- F8InNb (#38): HSE06+D3 lattice constant a 7.032 Å, lattice constant b 6.337 Å, lattice constant c 5.709 Å, density 4.696 g/cm³, mean distance to the nearest neighbour 1.967 Å
- AsB5P2Sb2 (#160), R3m order with 12% unlike pairs: PET-OMAD-S (machine-learned potential) volume 14.4 Å³/atom